Calculated properties

BeZnS2 [P-4m2], -3.6% uniaxial strain along [001], other dimensions held by SCAN → hole mass (harmonic mean over directions) 0.449 m_e, energy relative to the unstrained cell 10.00 meV/atom, uniaxial stress, positive in tension -5.202 GPa
zinc-blende SiGe [F-43m], (001) plane strained biaxially by -1.5% by PBEsol (remark: doubtful: the gap is so narrow that the bands may be inverted) → hole mass (harmonic mean over directions) 0.150 m_e
ScInN2 [R3m] by PBE → hole mass (harmonic mean over directions) 0.929 m_e
MgGeN2 (magnesium germanium nitride) [P3m1] by PBEsol (remark: doubtful: the gap is so narrow that the bands may be inverted) → hole mass (harmonic mean over directions) 0.373 m_e
GeSiC2 [P-6m2], -3% [1-100] uniaxial strain, lateral dimensions fixed by PBE+D3 (remark: doubtful) → hole mass (harmonic mean over directions) 0.558 m_e
InBN2 [P-4m2] by MS2 → hole mass (harmonic mean over directions) 0.317 m_e
K2PdC2 [P-3m1], +0.5% uniaxial strain along [0001] by PBEsol (remark: doubtful) → hole mass (harmonic mean over directions) 0.754 m_e
Mg2KRbF6 [Fm-3m] by r2SCAN (remark: doubtful) → hole mass (harmonic mean over directions) 2.539 m_e
bromellite (beryllium oxide), under an applied pressure of 6 GPa by PBEsol → hole mass (harmonic mean over directions) 1.028 m_e, shear modulus (Hill average) 158.8 GPa, Young's modulus (Hill average) 390.1 GPa, elastic constant C11 464.6 GPa, elastic constant C12 146.0 GPa [experimental value: BeO (bromellite, P63mc) at ambient pressure: shear modulus 161.8 GPa (ultrasonic), C11 460.6 GPa (single crystal), C12 126.5 GPa (single crystal); BeO (wurtzite, P63mc) at ambient pressure: Young's modulus 310 GPa (ceramic, 298 K)]
Al2GaN3 [I4/mmm], +2% uniaxial strain parallel to [100] by PBE → hole mass (harmonic mean over directions) 0.700 m_e
Zn2CaP2 [P-3m1] by LDA → hole mass (harmonic mean over directions) 0.210 m_e
AlB2N2P [I-4m2], (001) plane strained biaxially by -1.2% by LDA → hole mass (harmonic mean over directions) 0.365 m_e, energy relative to the unstrained cell 3.593 meV/atom, mean in-plane stress, positive in tension -5.376 GPa
MgO (magnesium oxide) [Fm-3m], -1.6% uniaxial strain parallel to [001] by PBE → hole mass (harmonic mean over directions) 0.862 m_e
zinc-blende cadmium telluride by PBE+SOC → hole mass (harmonic mean over directions) 0.106 m_e [experimental value: hole mass 0.75 m_e (zincblende)]
AlGa2P2As [I-4m2] by WC → hole mass (harmonic mean over directions) 0.215 m_e
niningerite (magnesium sulfide), (001) plane strained biaxially by +1% by PBEsol → hole mass (harmonic mean over directions) 0.483 m_e, energy relative to the unstrained cell 1.785 meV/atom, mean in-plane stress, positive in tension 1.620 GPa
MgSe [Cmc21] by PBEsol → hole mass (harmonic mean over directions) 0.482 m_e, shear modulus (Hill average) 14.51 GPa, Young's modulus (Hill average) 39.55 GPa, highest zone-centre vibration of the computed cell 311.0 cm⁻¹, Poisson's ratio (Hill average) 0.363, longitudinal speed of sound in a polycrystal 4.532 km/s
zinc-blende beryllium selenide by r2SCAN → hole mass (harmonic mean over directions) 0.369 m_e
Zn2STe [P-4m2], +2.4% biaxial strain in the (001) plane by TASK → hole mass (harmonic mean over directions) 0.339 m_e
NaBr [Fm-3m], on the lattice of NaCl by PBE → hole mass (harmonic mean over directions) 0.875 m_e
calcite calcium carbonate, under an applied pressure of 5 GPa by PBEsol → hole mass (harmonic mean over directions) 2.329 m_e
TiSiC2 [P3m1] by PBEsol → hole mass (harmonic mean over directions) 0.335 m_e, shear modulus (Hill average) 77.91 GPa, Young's modulus (Hill average) 204.3 GPa, elastic constant C11 346.0 GPa, elastic constant C12 131.2 GPa
HgMgS2 [P-4m2], (001) plane strained biaxially by +1% by PBEsol → hole mass (harmonic mean over directions) 0.336 m_e, shear modulus (Hill average) 16.63 GPa, Young's modulus (Hill average) 45.44 GPa, elastic constant C11 89.52 GPa, elastic constant C12 38.17 GPa
zinc-blende boron phosphide by PBE+D3(BJ) → hole mass (harmonic mean over directions) 0.283 m_e